| Crystal | Space group | System | measured | Functional | Remark | Surface energy per unit area [J/m²] |
|---|---|---|---|---|---|---|
| Ta₃CN₂(010) surface | Amm2, #38 | t_film = 4.5 Å | - | WC | doubtful: it includes the strain energy of another functional's geometry | 3.90 |
| stishovite (SiO2) | P42/mnm | (100) surface, 10.6 Å film | SiO2 (phase not stated): mean surface energy = 0.307 J/m² (silica) | PBEsol | doubtful: it includes the strain energy of another functional's geometry | 1.29 |